MgF2 (magnesium difluoride), (110)-oriented film, around 10 angstroms thick, outermost fluorine swapped out for hydrogen; DFT-LDA; theoretical Eg 3.3 eV
Pt7Si2Zn (I4/mmm); DFT (PBEsol); mean atomic volume 15 Å³/atom
CoPTa4 (I422), P-site Te, 1 of 4 replaced; PET-OMat-S (machine-learned potential); substitution energy E_sub 3.1 eV
ZrTi2MoGe8 (C222); PET-OMAD-S (machine-learned potential); incompressibility 127 GPa